| crystal | system | method | remark | 0 K emission peak width (FWHM) for capture of a CBM electron by the +1 charge state [eV] |
|---|---|---|---|---|
| m-HfO2 | W substitutional on Hf, μ_tot(q = +1) = 1 μB, μ_tot(q = 0) = 2 μB | DFT (r2SCAN) | such values missed their lab check | 0.52 |